Simulation summary

Within PBE+D3(BJ), a (110) slab of half-Heusler BiCuMg (t_film = 11.2 Å) is found to have a work function of 4.11 eV.
Within PBEsol, a sheet of TaWSe4 (space group Pmmn) (2 layers) is found to have a work function of 5.35 eV.
A (001) slab of rutile O2V (space group P4_2/mnm) (t_film = 7.0 Å) was studied in PBEsol, where its work function equals 4.70 eV. In experiments on O2V (P21/c), the work function is 4.81 eV.
A (001) slab of AuPd2 (space group Cmcm) (t_film = 7.9 Å) was studied in revPBE, where its work function equals 5.02 eV.